Crystal  Space group  Case  Method  Remark  Isotropic component of the ¹⁷⁷Hf hyperfine tensor [MHz]  Axial part (A∥ − A$_{iso}$)/2 of the ¹⁷⁷Hf hyperfine tensor [MHz]
monoclinic HfO$_2$  P2$_1$/c  Ca$_\text{Hf}$-Si$_\text{Hf}$, charge -1, spin 1/2, about C1 symmetry, nucleus: Hf with 7 O at 1.99 to 2.27 Å, 2.24 Å from the atom with the most spin  r²SCAN on HSE06 geometries  this charge is never the stable one; the isotropic part lacks core polarization  -18.3  -0.72